Computed values

Q: What does r²SCAN give for the (01-11) trigonal Co2PtAl3 surface (P-3m1, No. 164)?
A: The γ_surf is 2.12 J m⁻².

Q: What does r2SCAN+DMFT at 600 K give for rhombohedral V6O7 (R-3, No. 148) (double counting: following, bands: r2scan, kelvin: 600)?
A: The S²σ (paramagnetic, DMFT, T = 600 K) is 15.6 μW/(cm K²).